Computed values

compound; symmetry; functional; Re εr at 633 nm wavelength; imaginary part of the dielectric function at 633 nm
YAg2; I4/mmm, no. 139; r²SCAN; 3.2; 18
BaCaAl; I4mm, no. 107; r²SCAN; -7.2; 10
TiIrAu; C2/m, no. 12; r²SCAN; 9.1; 28
Ta2VW5; I4/mmm, no. 139; r²SCAN; -1.8; 23
MoRhP; Pnma, no. 62; r²SCAN; 11; 28
Ti2AlB6; P6/mmm, no. 191; r²SCAN; 3.5; 22
Mg3ZnAl; C2/m; r²SCAN; -30; 34
rock-salt EuSe; -; r2SCAN+rVV10; 4.1; 2.2
CaAgAl3; Cmcm; r²SCAN; 1.2; 22
ordered YSb0.8As0.2; I4/mmm, no. 139; r2SCAN+rVV10; 8.4; 11
Zr6PdZn; Pm-3, no. 200; r²SCAN; -16; 27
Sr4Mg3Ag2; C2/m, no. 12; r²SCAN; -11; 8.0